We ran DFT (r2SCAN) on hexagonal BaHfS3 (barium hafnium sulfide) (P63/mmc, no. 194) and found that its energy of formation is -2.11 eV per atom.
When monoclinic Ti3V2O11 (C2/c, no. 15) is calculated with r2SCAN+U with the gap of HSE06, with independent particles, the film's extinction coefficient k at 248 nm is 1.55 and the film's refractive index n at 248 nm is 3.03.